Calculated properties

When 3×10¹³ cm⁻³ Mg-doped InP with −0.15% lattice strain is calculated with VASP (r2SCAN), the binding energy is 36.6 meV, the rms radial extent is 2.92 nm and the temperature at which carriers freeze out is 45.9 K.

We ran VASP (PBEsol) on InP with 1.5×10¹⁴ cm⁻³ Zn at +0.6% strain and found that its binding energy is 33.1 meV, its rms radial extent is 3.03 nm and its temperature at which carriers freeze out is 53.4 K.

When Ge-doped GaAs (1×10¹⁶ cm⁻³) under +0.4% strain is calculated with VASP (r2SCAN), the binding energy is 26.9 meV, the rms radial extent is 3.61 nm and the temperature at which carriers freeze out is 84.0 K.

We ran VASP (PBEsol) on InP with 1×10¹⁵ cm⁻³ Cd at +0.53% strain and found that its binding energy is 36.9 meV, its rms radial extent is 2.77 nm and its temperature at which carriers freeze out is 71.9 K.

When silicon strained by +0.36% and containing 9×10¹⁴ boron atoms per cm³ is calculated with VASP (PBEsol), the binding energy is 35.5 meV, the rms radial extent is 2.98 nm and the temperature at which carriers freeze out is 67.9 K.

When 4×10¹³ cm⁻³ Si-doped InP with +0.6% lattice strain is calculated with VASP (r2SCAN), the binding energy is 72.5 meV and the rms radial extent is 1.61 nm.

When silicon strained by +0.11% and containing 5.7×10¹⁴ arsenic atoms per cm³ is calculated with effective-mass theory with HSE06 parameters and dopant level, the binding energy is 34.7 meV and the rms radial extent is 3.15 nm.

When 1×10¹³ cm⁻³ Ge-doped InP with +0.6% lattice strain is calculated with VASP (r2SCAN), the binding energy is 95.2 meV and the rms radial extent is 1.35 nm.

We ran VASP (r2SCAN) on 1×10¹³ cm⁻³ Mg-doped GaP with +0.5% lattice strain and found that its binding energy is 45.5 meV, its rms radial extent is 2.47 nm and its temperature at which carriers freeze out is 51.7 K.

When 2×10¹³ cm⁻³ Zn-doped GaAs with +0.3% lattice strain is calculated with VASP (PBEsol), the binding energy is 21.4 meV, the rms radial extent is 4.54 nm and the temperature at which carriers freeze out is 31.6 K.

When GaAs with 1×10¹⁶ cm⁻³ Si at −0.4% strain is calculated with VASP (r2SCAN), the binding energy is 24.7 meV, the rms radial extent is 3.90 nm and the temperature at which carriers freeze out is 79.1 K.

We ran VASP (PBEsol) on silicon doped with 3×10¹³ cm⁻³ of aluminum at a strain of +0.55% and found that its binding energy is 38.1 meV, its rms radial extent is 2.76 nm and its temperature at which carriers freeze out is 50.0 K.